Compound	Space group	Case	Method	Remark	Result
Ti3VC3N	Amm2, orthorhombic	-	GFN1-xTB (tight binding)	-	volume per atom 9.1 Å^3/atom
Cs2HgClBr3	Immm, orthorhombic	(100) biaxial strain, ε = -1%	GGA-PBEsol	without LO-TO splitting	highest-frequency Γ mode without LO–TO splitting 179 cm-1